With r2SCAN+D3(BJ), we obtain for AlB7N8 [Fmm2] (at 2 GPa) an electron effective mass of 0.84 m_e.
With PBEsol, we obtain for O8 Si1 Sn3 [Pmmm, #47] an electron effective mass of 0.21 m_e.
With PBE, we obtain for Mg2SSe [P3m1] an electron effective mass of 0.23 m_e.
Calculations on Cd2 Mg1 S3 [P6₃mc, #186] ((10-10)-plane biaxial strain: -1%) with PBE yield an electron effective mass of 0.18 m_e.
Calculations on Pb1 Te2 Zn1 [P3m1, #156] with PBE yield an electron effective mass of 0.33 m_e.
With LDA, we obtain for hafnium(IV) silicate [Fmmm, #69] ((100)-plane biaxial strain: +2.4%) (remark: doubtful) an electron effective mass of 1.24 m_e.
With r2SCAN, we obtain for Ge1 N2 Sn1 [Ima2, #46] (+1.5% equibiaxial strain in (001), other strain components zero) an electron effective mass of 0.27 m_e.
Calculations on Ce2ZrO6 [P-3m1] with LDA (remark: doubtful) yield an electron effective mass of 4.12 m_e.